At the r²SCAN level, AuLaSn2 (Immm, orthorhombic) shows a number of 5d electrons per lanthanum atom in filled states of 2.2, a band center ε_5d − E_F of occupied La states of -2.58 eV, a number of 4f electrons per lanthanum atom in filled states of 0.2, a band center ε_4f − E_F of occupied La states of -1.66 eV, a number of 5d electrons per gold atom in filled states of 9.6 and a band center ε_5d − E_F of occupied Au states of -5.55 eV.
According to r²SCAN, Ge2Rh2Y (I4/mmm, tetragonal) has a number of 4d electrons per yttrium atom in filled states of 2.0, a band center ε_4d − E_F of occupied Y states of -2.85 eV, a number of 4d electrons per rhodium atom in filled states of 8.4, a band center ε_4d − E_F of occupied Rh states of -3.17 eV, a number of 4s electrons per germanium atom in filled states of 1.3 and a band center ε_4s − E_F of occupied Ge states of -9.74 eV.
At the r²SCAN level, Ir4La3Zn4 (Immm, orthorhombic) shows a number of 3d electrons per zinc atom in filled states of 9.9 and a band center ε_3d − E_F of occupied Zn states of -7.20 eV.
According to r²SCAN, CuPdRhS4 (Imma, orthorhombic) has a number of 3d electrons per copper atom in filled states of 9.6, a centre of gravity of the occupied Cu 3d states with respect to the top of the valence band of -2.29 eV, a number of 4d electrons per palladium atom in filled states of 8.5, a centre of gravity of the occupied Pd 4d states with respect to the top of the valence band of -4.18 eV, a number of 4d electrons per rhodium atom in filled states of 7.8 and a centre of gravity of the occupied Rh 4d states with respect to the top of the valence band of -2.76 eV.